Ni at the Σ7 (111) twist grain boundary in fcc Cu, substituting for Cu, 2.58 solute atoms per nm² by r2SCAN meta-GGA (remark: the solute's site lies off the boundary plane; the solute changed the boundary's structure) → d_min(Ni-Cu) 2.47 Å, q_Bader(Ni solute) -0.08 e, grain boundary expansion relative to the clean boundary, measured along the boundary normal -0.02 Å